Simulation summary

CH3CH2CH3(a) → CH3CH2CH2(a) + H(a) on the Si-terminated (110) face of Mo5Si3 by optB88-vdW//rev-vdW-DF2 (remark: the same calculation in rev-vdW-DF2 missed its lab check) → activation energy (Ea) relative to the adsorbed reactant state 1.15 eV, ETS relative to the gas-phase reactant 0.74 eV
surface reaction SiF3* → SiF2* + F* over ZrSi2(021), Si-terminated, axes c < a < b by rev-vdW-DF2 (remark: this method missed its lab check; the barrier may be too low, as DFT didn't follow the whole path) → activation energy (Ea) relative to the adsorbed reactant state 1.04 eV
reaction cyclo[C(CH3)N(CH3)SiHN(CH3)]* → SiHN(C(CH3)(NCH3))(CH3)* on Ni(111) by rev-vdW-DF2 (remark: this method missed its lab check; a lower path, on which other bonds change too, may exist) → activation energy (Ea) relative to the adsorbed reactant state 0.23 eV
the reaction CH3NH* → CH3* + NH* on Al/Cu-terminated η2-CuAl(001) (axes b < c < a) by RPBE//rev-vdW-DF2 → activation energy (Ea) relative to the adsorbed reactant state 2.25 eV
the reaction CH3CHCH2* → CH3CHCH* + H* on Sc/Si-terminated ScSi(010) (axes c < a < b) by RPBE//rev-vdW-DF2 → activation energy (Ea) relative to the adsorbed reactant state 0.75 eV, ETS relative to the gas-phase reactant 0.72 eV
the reaction Rh(acac)(CO)2* → Rh(CO)2* + acac* on Rh(111) precovered with 11.4 Al per nm², 1.57 nm² cell, acac: acetylacetonate by r2SCAN+rVV10//rev-vdW-DF2 (remark: the same calculation in rev-vdW-DF2 missed its lab check on clean surfaces' barriers; the surface itself rearranges; a bond is so stretched that an adsorbate may be little more than its pieces; it may split as it lands; the layer has a lower arrangement that the search missed; the barrier may be far too high, as the path may not begin at the reactant's lowest pose; the layer rearranges into a higher form than its reference, and a lower one may exist; the search may have missed a lower arrangement of the layer; the slab's lower magnetic state isn't used) → activation energy (Ea) relative to the adsorbed reactant state 0.48 eV
*N2O → *NO + *N on CH2CHCHCH2*-precovered Mo(110), 1.8 CH2CHCHCH2* nm⁻², slab cell with a surface area of 1.12 nm² by r2SCAN+rVV10//rev-vdW-DF2 (remark: the same calculation in rev-vdW-DF2 missed its lab check on clean surfaces' barriers; the layer rearranges into a higher form than its reference, and a lower one may exist; an adsorbed state may be short-lived; it may split as it lands; the layer has a lower arrangement that the search missed) → activation energy (Ea) relative to the adsorbed reactant state 0.47 eV
reaction AlH3(N(CH3)3)* → AlH2(N(CH3)3)* + H* on Al-terminated θ-CuAl2(001) precovered with 21.9 Cu per nm², slab cell with a surface area of 1.46 nm² by r2SCAN+rVV10//rev-vdW-DF2 (remark: the same calculation in rev-vdW-DF2 missed its lab check on clean surfaces' barriers; the surface itself rearranges; the layer rearranges into a lower form than its reference; an adsorbed state may be short-lived; it may split as it lands; the layer has a lower arrangement that the search missed; counts from the reactant's rearranged layer; the layer is metastable) → activation energy (Ea) relative to the adsorbed reactant state 0.02 eV